DFT results

compound  symmetry  method  result
La₂AgScSe₅  Cmc2₁, no. 36  r²SCAN+rVV10 shifted to the HSE06 gap  n∞ 3.01; electronic contribution to the dielectric constant 9.07; 589 nm refractive index 3.31; long-wavelength refractive-index anisotropy 0.058; optical birefringence at 589 nm 0.205; photon energy at which the direct absorption coefficient reaches 1 μm⁻¹ 1.26 eV
Mn₃V(PO₄)₆  R3, no. 146  r²SCAN+U  ωp 0.40 eV; square root of the mean-square Fermi velocity 0.40 ×10⁵ m/s; ρλ 132 ×10⁻¹⁶ Ω m²; ωp,min 0.33 eV; ħω_p (max) 0.51 eV; resistivity–mean free path product along the best axis 87.8 ×10⁻¹⁶ Ω m²
CsRbGeBr₄  I4mm, no. 107  r²SCAN+rVV10  Cs-site Vzz -0.70 ×10²¹ V/m²; quadrupole asymmetry parameter for cesium 0.00; magnitude of CQ(Cs) 0.058 MHz; maximum cesium nuclear quadrupole resonance (NQR) frequency 0.012 MHz; Rb-site Vzz -1.43 ×10²¹ V/m²; quadrupole asymmetry parameter for rubidium 0.00
Sc₅RuZn₄  P4/mmm, no. 123  r²SCAN  product of resistivity and electron mean free path along the least favourable axis 13.7 ×10⁻¹⁶ Ω m²